Simulation summary

## m-HfO₂ (1̄11) slab in vacuum (P21/c, 6 cation layers), bare, doped with 1 La for Hf and 1 interstitial H per 44 Å² cell, dopants in the second cation layer
r2SCAN+rVV10 results
remark: this method missed its lab check
energy of segregation from the slab's innermost layers (negative when energetically favourable): -0.090 eV per La